DFT results

rhombohedral Sr2NiTaO6 (space group R-3) by r²SCAN → net moment 0.00 μB/atom
cubic TlZnF3 (space group Pm-3m) by GGA-PBEsol → volume 13.9 Å³/atom
PaNi2B2C (space group I4/mmm), compare: mixture by PBE against the same mixture → energy in PBE above the mixture of its competing phases -12 meV per atom
orthorhombic LiCaF3 (space group Cmcm) by HSE → calculated least direct gap 10.29 eV
rhombohedral Ba2NiNbO6 (space group R-3m), temperature: 1600 by PET-OMat, by classical dynamics at 300 K → linear thermal expansion at 300 K in dynamics under a universal potential 15.6 10⁻⁶/K
cubic CaIrP (space group P213) by r²SCAN → energy of formation -1.13 eV/atom
4H-BaCrO3 by r²SCAN → largest atomic moment 1.75 μB, magnetisation 0.36 T, size of the spin polarisation at Fermi level 100 %, lead of parallel spins over the best other order 4 meV per magnetic atom
YMnZn (space group P-62m) by r²SCAN → density 5.62 g/cm³, cohesive energy 3.17 eV/atom, states at Fermi level 0.74 per eV per atom